[LDA] tetragonal Au1 Ba1 F1 Se1 (space group #129): frequency of the lowest Γ-point optical mode (negative values denote imaginary frequencies) = 19.71 1/cm
[PBEsol] Ba3Mg2Cu2Bi4 (space group P-3m1): frequency of the lowest Γ-point optical mode (negative values denote imaginary frequencies) = 33.96 1/cm
[PBEsol] Y3Ni3Mg2N2 (space group R-3m): frequency of the lowest Γ-point optical mode (negative values denote imaginary frequencies) = -30.86 1/cm
[rev-vdW-DF2] CdI2-type MgI2 (space group #164): frequency of the lowest Γ-point optical mode (negative values denote imaginary frequencies) = 65.36 1/cm
[SevenNet-l3i5 (machine-learned potential)] tetragonal Cu1 Pd2 Sn1 (space group #123), at a pressure of 6 GPa: frequency of the lowest Γ-point optical mode (negative values denote imaginary frequencies) = 87.85 1/cm
[rVV10] HfTaNb2S8 (space group C2/m): frequency of the lowest Γ-point optical mode (negative values denote imaginary frequencies) = 47.17 1/cm
[PBEsol] cubic Au2 Li1 (space group #227), fixed LiPt2 cell: frequency of the lowest Γ-point optical mode (negative values denote imaginary frequencies) = -41.80 1/cm
[PET-MAD-S 1.6 (machine-learned potential)] tetragonal S2 Se1 Te1 Zn4 (space group #121): frequency of the lowest Γ-point optical mode (negative values denote imaginary frequencies) = 79.73 1/cm
[PBEsol] orthorhombic Nb6 Ni1 W5 (space group #71): frequency of the lowest Γ-point optical mode (negative values denote imaginary frequencies) = 115.3 1/cm
[MACE-MPA-0 (machine-learned potential)] tetragonal Al5 Co4 Ti1 (space group #123): frequency of the lowest Γ-point optical mode (negative values denote imaginary frequencies) = 98.20 1/cm
[PET-OMAD-S (machine-learned potential)] orthorhombic Mo1 S8 V2 (space group #35): frequency of the lowest Γ-point optical mode (negative values denote imaginary frequencies) = -58.43 1/cm
[r2SCAN] tetragonal Al1 Na1 Si1 (space group #129), ε_biax = +2% in the (001) plane: frequency of the lowest Γ-point optical mode (negative values denote imaginary frequencies) = 112.8 1/cm